Q: What does LDA (VWN) give for hexagonal MoReS$_{2}$Se$_{2}$ [P$\bar{6}$m2, hexagonal]?
A: The density of states within about 0.2 eV of the Fermi energy is 0.456 states/eV per atom.

Q: What does GGA-PBE give for hexagonal AlC (aluminum carbide) [P6$_{3}$/mmc, hexagonal]?
A: The density of states within about 0.2 eV of the Fermi energy is 0.558 states/eV per atom and the mean magnitude of the group velocity on the Fermi surface is 5.026 10⁵ m/s.

Task: estimate the GGA-PBE result for tetragonal SrIn$_{2}$Si$_{2}$ (strontium indium silicide) [I4/mmm, tetragonal].
Answer: density of states within about 0.2 eV of the Fermi energy 0.449 states/eV per atom, VRH shear modulus G 12.07 GPa, modulus of elasticity (Hill average) 33.37 GPa, elastic stiffness coefficient c$_{11}$ 62.23 GPa, elastic stiffness coefficient c$_{12}$ 49.24 GPa and elastic stiffness coefficient c$_{13}$ 34.63 GPa

Task: estimate the LDA result for VSn2Se6 [P-3m1] (+3.38% shear strain between [11-20] and [0001]).
Answer: density of states within about 0.2 eV of the Fermi energy 0.394 states/eV per atom, electron spin polarization in an energy window around E$_{F}$ 69.35 % and largest atomic spin magnetic moment 1.515 Bohr magnetons

Task: estimate the GGA-PBE result for orthorhombic In$_{7}$Ga intermetallic [Cmmm, orthorhombic] (+1.5% [100] uniaxial strain, lateral dimensions fixed).
Answer: density of states within about 0.2 eV of the Fermi energy 0.471 states/eV per atom and uniaxial stress (+ tensile, − compressive) 0.791 GPa

Task: estimate the LDA result for hexagonal RuAl intermetallic [P$\bar{6}$m2, hexagonal].
Answer: density of states within about 0.2 eV of the Fermi energy 0.535 states/eV per atom and mean magnitude of the group velocity on the Fermi surface 6.131 10⁵ m/s

Task: estimate the r²SCAN result for orthorhombic VWN$_{2}$ (vanadium tungsten nitride) [Pmm2, orthorhombic] (-0.8% strain applied along the [001] axis).
Answer: density of states within about 0.2 eV of the Fermi energy 0.463 states/eV per atom, mean magnitude of the group velocity on the Fermi surface 4.006 10⁵ m/s, elastic strain energy 1.214 meV atom⁻¹ and uniaxial stress (+ tensile, − compressive) -4.931 GPa

Task: estimate the GGA-PBE result for orthorhombic Fe$_{2}$PtPd intermetallic [Pmmm, orthorhombic].
Answer: density of states within about 0.2 eV of the Fermi energy 0.682 states/eV per atom, mean magnitude of the group velocity on the Fermi surface 4.242 10⁵ m/s, electron spin polarization in an energy window around E$_{F}$ -50.20 % and largest atomic spin magnetic moment 2.944 Bohr magnetons

Task: estimate the LAK result for CGeTi$_{2}$ MAX phase [P6$_{3}$/mmc, hexagonal] (+3% strain applied along the [0001] axis) (remark: doubtful).
Answer: density of states within about 0.2 eV of the Fermi energy 0.386 states/eV per atom

Task: estimate the LAK result for trigonal TiMoN$_{2}$ (titanium molybdenum nitride) [P$\bar{3}$m1, trigonal] (at 15 GPa).
Answer: density of states within about 0.2 eV of the Fermi energy 0.254 states/eV per atom

Q: What does rVV10 give for trigonal PtSeTe [P3m1, trigonal] (at 1 GPa)?
A: The density of states within about 0.2 eV of the Fermi energy is 0.351 states/eV per atom and the mean magnitude of the group velocity on the Fermi surface is 4.964 10⁵ m/s.

Q: What does WC give for VMoN2 [P4/mmm]?
A: The density of states within about 0.2 eV of the Fermi energy is 0.821 states/eV per atom, the mean magnitude of the group velocity on the Fermi surface is 3.835 10⁵ m/s and the electron spin polarization in an energy window around E$_{F}$ is 11.61 %.

Q: What does WC give for Sn6O [P-31m]?
A: The density of states within about 0.2 eV of the Fermi energy is 0.541 states/eV per atom.

Task: estimate the PW91 result for tetragonal HfVN$_{2}$ (hafnium vanadium nitride) [P4/mmm, tetragonal].
Answer: density of states within about 0.2 eV of the Fermi energy 0.695 states/eV per atom, mean magnitude of the group velocity on the Fermi surface 3.782 10⁵ m/s, electron spin polarization in an energy window around E$_{F}$ 46.23 % and largest atomic spin magnetic moment 1.190 Bohr magnetons

Task: estimate the PW91 result for Mo3Sn [P63/mmc].
Answer: density of states within about 0.2 eV of the Fermi energy 0.624 states/eV per atom

Task: estimate the PW91 result for InAlO3 [Pm-3m].
Answer: density of states within about 0.2 eV of the Fermi energy 0.268 states/eV per atom

Q: What does optB86b-vdW give for hexagonal WZrS$_{4}$ (tungsten zirconium sulfide) [P$\bar{6}$m2, hexagonal] (same cell size and shape as WMoS$_{4}$) (remark: doubtful)?
A: The density of states within about 0.2 eV of the Fermi energy is 0.191 states/eV per atom.

Q: What does TPSS give for orthorhombic Nb$_{2}$MoSi$_{6}$ (niobium molybdenum silicide) [C222, orthorhombic]?
A: The density of states within about 0.2 eV of the Fermi energy is 0.324 states/eV per atom.

Task: estimate the LAK result for orthorhombic VNbO$_{4}$ (vanadium niobium oxide) [Cmmm, orthorhombic] (+3% equibiaxial strain in (001)).
Answer: density of states within about 0.2 eV of the Fermi energy 0.291 states/eV per atom, electron spin polarization in an energy window around E$_{F}$ 95.85 % and largest atomic spin magnetic moment 1.803 Bohr magnetons

Q: What does LDA give for KCuVN2 [P-4m2]?
A: The density of states within about 0.2 eV of the Fermi energy is 0.468 states/eV per atom, the electron spin polarization in an energy window around E$_{F}$ is 2.77 % and the largest atomic spin magnetic moment is 0.596 Bohr magnetons.

Task: estimate the r²SCAN result for tetragonal BaTi$_{2}$HfO$_{6}$ (barium titanium hafnium oxide) [P4/mmm, tetragonal] (at 4 GPa).
Answer: density of states within about 0.2 eV of the Fermi energy 0.461 states/eV per atom

Q: What does GGA-PBEsol give for K2MoCl6 [Fm-3m] (+1.5% biaxial strain in the (111) plane)?
A: The density of states within about 0.2 eV of the Fermi energy is 0.558 states/eV per atom, the electron spin polarization in an energy window around E$_{F}$ is 100 %, the largest atomic spin magnetic moment is 1.562 Bohr magnetons, the elastic strain energy is 0.339 meV atom⁻¹ and the mean biaxial stress (tension positive) is 0.458 GPa.

Q: What does GGA-PBEsol give for cubic CdAg$_{2}$Sn intermetallic [F$\bar{4}$3m, cubic] (remark: doubtful)?
A: The density of states within about 0.2 eV of the Fermi energy is 0.352 states/eV per atom.

Task: estimate the GGA-PBEsol result for monoclinic Ge$_{3}$Sn [P2/m, monoclinic].
Answer: density of states within about 0.2 eV of the Fermi energy 0.097 states/eV per atom